Computed values

Crystal, Space group, Case, Method, Remark, Result
"Ru(0001), with a quarter layer of O in hcp hollows (2×2)", -, "band of the in-plane vibration of H bonded to three Ru (the higher in wavenumber of 2 such; 2 modes per cell) at the reacting site after the step H2 → H* + H* (H2 dissociates at a bond to H), 1.0 nm² cell", r²SCAN+rVV10, not checked against measurements; the product may have lower forms, "infrared intensity (per cell, field normal to the surface) 0.0 km/mol"
α-Al2O3, R-3c, "Ga on Al's site next to interstitial H, net spin 1 μB at charge -2 and 0 μB at charge -3, in a metastable form at charge -3", DD-r²SCAN, the pair isn't bound at some charges, transition level above valence band (-2/-3) 9.31 eV; transition level below conduction band (-2/-3) 0.84 eV
"short-circuited stack of SrO-terminated SrRuO₃(001) bottom electrode, tetragonal P4mm BaTiO₃ (001) film and Ag(001) top electrode", -, "thickness 17 cation planes, TiO₂ ending, SrRuO₃ (cubic perovskite) and Ag (fcc) strained to fit the film, abrupt monodomain, downward polarization, plane 1 at the top interface", r²SCAN+rVV10, not checked against measurements, out-of-plane polar cation-anion offset in cation plane 1 0.17 Å; out-of-plane polar cation-anion offset in cation plane 2 0.09 Å; out-of-plane polar cation-anion offset in cation plane 3 0.16 Å; out-of-plane polar cation-anion offset in cation plane 4 0.13 Å; out-of-plane polar cation-anion offset in cation plane 5 0.15 Å; out-of-plane polar cation-anion offset in cation plane 6 0.13 Å
single substitutional Zr impurity in the surface plane of Rh(110), -, -, r²SCAN+rVV10 on rescaled rev-vdW-DF2 geometries, the same calculation in rev-vdW-DF2 missed its lab check on pure metals, "substitution energy (Zr taken from solid Zr, Rh returned to solid Rh) -2.99 eV; segregation energy (from the like site 5.2 Å deep, negative if this site is favored) -0.66 eV"
clean MgO(100), -, "etch step ClF3(g) → ClF2 (on 2 Mg and 1 O) + F (on 2 Mg) (ClF3 breaking its Cl-F bond), simulation cell of 1.41 nm²", HSE06-D3(BJ)//r²SCAN+rVV10, -, "theoretical gap of the thin slab with its surface states (before the step) 4.86 eV; highest occupied level of the slab (before the step, relative to vacuum) -6.12 eV; lowest unoccupied level of the slab (before the step, relative to vacuum) -1.26 eV"
pristine Mo(110) slab, -, "band of the Mo-F stretch of F bonded to Mo and W (4 modes per cell) at the reacting site before the step WF5* → WF4* + F* (earlier: WF6 dissociates at its bond to F), in-plane cell area of 1.1 nm²", rev-vdW-DF2, such values missed their lab check in r2SCAN+rVV10, harmonic wavenumber (intensity-weighted mean) 337 cm-1
gallium nitride (GaN), "P6₃mc, No. 186", "gallium recoil atom, wurtzite, PKA bonded to 4 N, 192-atom supercell at 0 K, recoil direction [0.91 -0.22 -0.69 -1], 48° from the direction to a bonded neighbor, impact parameter 0.9 Å with the N atom 4.5 Å ahead", r²SCAN molecular dynamics, not checked against measurements, "threshold displacement energy (for any lasting damage) 28.4 eV; threshold displacement energy (for a Frenkel pair, not necessarily of the struck atom) 28.4 eV"
the reaction SiClCH3* → SiCH3* + Cl* on Si/Ti-terminated Ti5Si3(0001), -, -, rev-vdW-DF2, "the program warned about an electronic state; the barrier may be too low, as DFT didn't follow the whole path; the saddle is mainly another motion than the bond's breaking", Si-Cl distance in the transition state (breaking bond) 3.06 Å; magnitude of the transition state's imaginary frequency (rigid slab) 37 cm-1; net Bader charge on the adsorbate in the transition state -1.02 e; zero-point correction to the forward barrier -0.01 eV
non-crystalline Ga-Zn oxide of metal composition Ga:Zn = 1:5, -, "Zn atom (bonded to 4 O; 3.49 Å from the defect) at an O vacancy holding one H (charge -1; as H on metal; the missing O was bonded to 4 Zn; nearest metals Zn at 1.6 Å, Zn at 1.8 Å, Zn at 1.8 Å, Zn at 2.5 Å and Zn at 3.4 Å)", HSE06 on r²SCAN geometries, "such values missed their lab check; a learned potential made the glass; metals trap two of the electrons, and in HSE06 such forms are almost never as stable as charge +1", quadrupole coupling C_Q of ⁶⁷Zn -16.0 MHz
baddeleyite-type hafnia, -, "Ba–Zr complex (Ba(Hf)–Zr(Hf)), charge -1, spin 1/2, about C1 symmetry, nucleus: Hf with 7 O at 2.00 to 2.74 Å, 2.74 Å from the atom with the most spin", PBEsol on HSE06 geometries, this charge is never the stable one; the isotropic part lacks core polarization, isotropic ¹⁷⁷Hf hyperfine coupling a -12.1 MHz; axial ¹⁷⁷Hf hyperfine coupling b (A∥ = a + 2b) 0.03 MHz
non-crystalline In-Zn oxide of metal composition In:Zn = 2:1, -, "In atom (bonded to 5 O at 2.04 to 2.18 Å), quenched sample no. 4, free of defects", r²SCAN with semicore states, "such values missed their lab check, which had only other elements; a learned potential made the glass", quadrupole coupling C_Q of ¹¹⁵In 311 MHz
rutile titanium dioxide, -, "Os on the Ti site (Os(Ti)), charge 0, spin 1, about D2h symmetry, nucleus: Ti with 6 O at 1.91 to 2.00 Å, 3.59 Å from the atom with the most spin, mean of 4 alike", HSE06, -, net spin on the atom (in its Voronoi cell) 0.017 electrons; net s spin on the atom (in its PAW sphere) 0.001 electrons; net p spin on the atom (in its PAW sphere) 0.001 electrons; net d spin on the atom (in its PAW sphere) 0.016 electrons
bixbyite indium(III) oxide, -, "Br on the O site (Br(O)), total magnetic moment 0 μB for q = +3 and 1 μB for q = +2", HISS, a lower electronic state was found; the host also self-traps holes; such values missed their lab check, vertical photoionization energy (hole release from charge +3) 3.11 eV
tetragonal (P42/nmc) HfO2 with La on 6.25% of the cation sites and H on 3.12% of the anion sites, -, "stress-free, one quasi-random Hf30La2O62H2 cell", HSE06 on r²SCAN+rVV10 geometries, "not checked against measurements; the tetragonal cell is distorted, and is tetragonal only on average", highest filled level relative to the polar Pca21 phase's (aligned at the anions) 0.40 eV; lowest empty level relative to the polar Pca21 phase's (aligned at the anions) 0.24 eV
a-In–Ga–Zn–O with cation ratio In:Ga:Zn = 3:2:1, -, "In atom (with a share of the trapped electrons; neighbours O at 2.17, 2.18, 2.18 and 2.33 Å; nearest metal Ga at 2.68 Å; 1.81 Å from the defect) at an O vacancy (charge 0; the missing O was bonded to 1 In, 2 Ga and 1 Zn; nearest metals Ga at 1.8 Å, In at 1.8 Å, Zn at 2.5 Å, Ga at 2.5 Å and Ga at 3.5 Å)", LAK on r²SCAN geometries, "such values missed their lab check, which had only other elements; a learned potential made the glass", quadrupole coupling C_Q of ¹¹⁵In -231 MHz; field-gradient asymmetry η 0.29
reaction Ti(N(CH3)2)4(g) + 3/2 SiH3Cl(g) → TiSi(s) + 1/2 SiHCl3(g) + 4 CH3NCH2(g) + 4 H2(g), -, -, rev-vdW-DF2, "this method missed its lab check, putting depositions too far uphill", electronic reaction energy 4.79 eV; reaction free energy with each gas at 1 bar (200 °C) 0.29 eV; reaction free energy with each gas at 1 bar (300 °C) -0.49 eV; reaction free energy with each gas at 1 bar (400 °C) -1.28 eV
metathesis reaction Ta(CH₃)₃Cl₂ + GeH₄ → TaH(CH₃)₂Cl₂ + GeH₃CH₃ in the gas phase, -, -, r²SCAN-D4//ωB97X-D3(BJ), not checked against measurements, reaction enthalpy at 298 K 11.9 kJ/mol
the gas-phase protolysis InF3 + (CH3)2NNH2 → In(CH3N(CH3)NH)F2 + HF, -, -, PW6B95-D3(BJ)//ωB97X-D3(BJ), -, reaction enthalpy at 298 K 5.5 kJ/mol
rock-salt MgO with 1 B for Mg and 1 N for O in 16 formula units, -, "lowest arrangement found, stress-free, space group Cm", HSE06 on r²SCAN+rVV10 geometries, not checked against measurements, theoretical band gap 5.78 eV
non-crystalline In-Zn oxide of metal composition In:Zn = 1:2, -, "In atom (bonded to 5 O; to 6 O without the defect; 2.27 Å from the defect) at an O vacancy (charge 0; the missing O was bonded to 2 In and 2 Zn; nearest metals Zn at 1.5 Å, Zn at 1.6 Å, In at 2.3 Å, In at 2.6 Å and Zn at 2.9 Å)", r2SCAN, "such values missed their lab check, which had only other elements; a learned potential made the glass", quadrupole coupling C_Q of ¹¹⁵In -140 MHz; field-gradient asymmetry η 0.36
non-crystalline SiO₂ bearing 4.1 fluorine atoms per nm², -, "etch step (*O)2SiF2 + HF(g) + H2O(g) → (*O)SiF3 + *OH + H2O(g) (HF breaking the Si-O back bond, with H2O as the proton's relay; once the site has reacted with 1 HF), site: Si, initial bonds: F 1.56 Å, F 1.57 Å, O 1.60 Å, O 1.60 Å, bond broken: 1.60 Å, cell area: 1.45 nm²", HSE06-D3(BJ)//r²SCAN+rVV10, "r2SCAN+rVV10 missed its lab check on barriers; a barrierless path may exist; a higher saddle may lie on the way; one patch of a glass that a learned potential made; one site of one small amorphous model; the saddle covers only a later part of the step; the saddle covers only part of the step; the surface is metastable, as it has a lower form", reverse barrier (from the adsorbed products) 0.49 eV
isolated Zn adatom at the B-type step (triangular microfacet) on Ti(0001), -, -, transition-state theory on RPBE with PBEsol's prefactor, "the same calculation in r2SCAN+rVV10 missed its lab check on barriers; only a scale, as the barrier is under 3 kT", rate per path of hopping on the terrace (250 °C) 3e+11 s⁻¹; rate per path of hopping on the terrace (400 °C) 4.9e+11 s⁻¹
the reaction SiH4* → SiH3* + H* on Si-terminated tetragonal WSi2(112) precovered with 4.0 N(CH3)2 per nm², -, 1.24 nm² cell, RPBE//rev-vdW-DF2, not checked against measurements, reaction energy (each species adsorbed separately) -0.16 eV
purple plague (AuAl₂), "Fm3̄m, No. 225", "freestanding 0.69-nm-thick (111)-oriented thin film, 6 atomic layers, Al termination top and bottom, bulk-truncated d_12(Al–Au) = 0.87 Å, 300 K, I ∥ [101̄], site-projected within atomic spheres", r2SCAN, -, "share of the ballistic conductance (layer 1 from the top, Al) 11.9 %; share of the ballistic conductance (layer 2 from the top, Au) 29.3 %; share of the ballistic conductance (layer 3 from the top, Al) 8.8 %"
amorphous SiOₓ with x = 1.5 (modelled as Si44O66), -, one NH3 molecule, r²SCAN+rVV10, "not checked against measurements; the glass is a bond-switching model; for the intact gas, which may also react with the glass; in some cells a lower path may be missing, or the gas only turns or shifts at the saddle, or one of the path's saddles is unconfirmed, so the barrier may be too low", "barrier to permeation (highest point of the easiest path through the glass, relative to the free gas, median over 5 cells) 0.66 eV; barrier to permeation with zero-point energy (highest point of the easiest path through the glass, relative to the free gas, median over 5 cells) 0.81 eV; barrier to diffusion (highest point of the easiest path through the glass, relative to the lowest site, median over 5 cells) 1.35 eV; barrier to diffusion with zero-point energy (highest point of the easiest path through the glass, relative to the lowest site, median over 5 cells) 1.38 eV"
non-crystalline In-Ga oxide of metal composition In:Ga = 3:1, -, "In atom (bonded to 5 O; 3.93 Å from the defect) at interstitial H (charge -1; as a hydroxyl; nearest metals In at 2.5 Å, In at 2.6 Å, In at 2.8 Å, In at 3.0 Å and In at 3.3 Å)", HSE06 on r²SCAN geometries, "such values missed their lab check, which had only other elements; a learned potential made the glass; it may ionize in a larger cell; metals trap two of the electrons, and in HSE06 such forms are almost never as stable as charge +1", quadrupole coupling C_Q of ¹¹⁵In -158 MHz
decomposition of HCOOH* to CHOH* + O* over Ir(211) in the presence of coadsorbed cyclopentadienyl (Cp) at 1.6 nm⁻², -, in-plane cell area 1.82 nm², harmonic transition-state theory on rev-vdW-DF2, this method missed its lab check on clean surfaces' barriers, "log10 of the forward rate constant in s⁻¹ (200 °C) 6.1; log10 of the forward rate constant in s⁻¹ (300 °C) 7.2; log10 of the forward rate constant in s⁻¹ (400 °C) 7.9; log10 of the backward rate constant in s⁻¹ (300 °C, per site at unit coverages) 1.7"
Si–O bond cleavage in Si(OH)₃-OAs(OH)₂ (a cluster model of As-doped oxide) by H₂F₃⁻ in aqueous solution, -, "associative pathway, 3 additional explicit waters, etchant concentration 1 mol/L", ωB97M-V/SMD//B3LYP-D4, "this method missed its lab check; in ωB97M-V/SMD it lies below a neighboring minimum, so is no barrier from that side", "Gibbs energy of the third transition state relative to the separated reactants (Si-O breaks and H transfer, 25 °C) 14.4 kJ/mol"
HZO (HfZrO₄), "Pc, No. 7", "vacancy–H complex (V(O)–Hᵢ), O site, 2 Hf + 2 Zr neighbours at a mean 2.19 Å, net moment 1 μB at charge 0 and 0 μB at charge -1, metastable form at charge 0", HSE06, one charge is never the lowest (negative U); such energies were too low in their lab check, vertical photoionization energy (electron release from charge -1) 1.94 eV
CCHC(O)O adsorbate on Pt(111), -, -, RPBE//rev-vdW-DF2, the same calculation in rev-vdW-DF2 missed its lab check, "formation energy (against CH4(g), H2O(g) and H2(g)) 5.93 eV"
gaseous SiOCl2, -, name: dichlorooxosilicon, G0W0@ωB97X-D3(BJ)//ωB97X-D3(BJ), not checked against measurements, "binding energy of occupied level 10 (counted from the highest, with levels of like energy grouped) 26.5 eV; binding energy of occupied level 11 (counted from the highest, with levels of like energy grouped) 27.2 eV; binding energy of occupied level 12 (counted from the highest, with levels of like energy grouped) 29.2 eV"
amorphous In-Ga-Zn oxide (In:Ga:Zn = 5:1:6), -, "In atom (bonded to 5 O; 3.16 Å from the defect) at interstitial H (charge -1; as a hydroxyl; nearest metals Zn at 2.3 Å, Zn at 2.4 Å, Zn at 2.5 Å, In at 2.9 Å and Zn at 2.9 Å)", HSE06 on r²SCAN geometries, "such values missed their lab check, which had only other elements; a learned potential made the glass; it may ionize in a larger cell; metals trap two of the electrons, and in HSE06 such forms are almost never as stable as charge +1; includes a lasting rearrangement of the glass", quadrupole coupling C_Q of ¹¹⁵In 267 MHz